First-principles data

crystal	system	theory	E_f [eV]
vacancy-ordered double perovskite WRb2Cl6	neutral vacant Rb site, 36-atom simulation cell, with respect to the elemental phases	SevenNet-0 (machine-learned potential)	3.0